Calculated properties

| Compound | Space group | Theory | Remark | Result |
|---|---|---|---|---|
| PbMg5Se6 | C2/m | LDA | - | hole conductivity effective mass (directional harmonic mean) 0.574 m₀ |
| trigonal TlMgInCl$_{6}$ | P312, No. 149 | r2SCAN | - | hole conductivity effective mass (directional harmonic mean) 0.816 m₀ |
| LaMgAsO | P4/nmm | LDA | doubtful | hole conductivity effective mass (directional harmonic mean) 0.429 m₀ |
| rhombohedral ordered Hf$_{0.5}$Zr$_{0.5}$RhSb | R3m, No. 160 | r2SCAN | - | hole conductivity effective mass (directional harmonic mean) 0.375 m₀ |
| InGa5ScP7 | R3m | PBEsol | - | hole conductivity effective mass (directional harmonic mean) 0.370 m₀ |
| triclinic Ag$_{2}$ScGaSSe$_{3}$ | P1, No. 1 | r²SCAN-L | doubtful | hole conductivity effective mass (directional harmonic mean) 1.144 m₀ |
| RuBiSe | P21/c | LDA | - | hole conductivity effective mass (directional harmonic mean) 0.549 m₀ |
| trigonal Ga$_{6}$Se$_{5}$S | P3m1, No. 156 | rVV10 | - | hole conductivity effective mass (directional harmonic mean) 0.136 m₀; G$_{H}$ 18.18 GPa; isotropic Young's modulus in the Voigt–Reuss–Hill (VRH) scheme 45.91 GPa; elastic constant C$_{11}$ 89.10 GPa; elastic constant C$_{12}$ 23.76 GPa |